DFT results

Crystal  Case  Functional  Remark  Result
isolated slab with 6 metal-atom layers built from bulk ferroelectric Pca21 ZrO2 in the (010) orientation  2×1 surface supercell, polar axis c, bare, 1 Si on the Zr sublattice per 54 Å² cell, dopants in the outermost cation layer  LDA on r2SCAN+rVV10 geometries  not checked against measurements  Si dopant formation energy with α-cristobalite as the source and m-ZrO2 as the sink -0.225 eV per Si; doping-induced change in the vacuum level difference (dopant-side surface minus opposite surface) -0.11 eV
isolated slab with 6 metal-atom layers built from bulk ferroelectric Pca21 Hf0.5Zr0.5O2 in the (111) orientation  polar axis c, Hf and Zr in alternate planes, 1×2 cell, with 2 × (OH⁻ added on the positive face and H⁺ added on the negative face), doped with 1 Si for Hf per 91 Å² cell, dopants in the outermost cation layer at the polarization's negative face  r2SCAN+rVV10  not checked against measurements  Si dopant formation energy with α-cristobalite as the source and m-HfO2 as the sink 0.576 eV per Si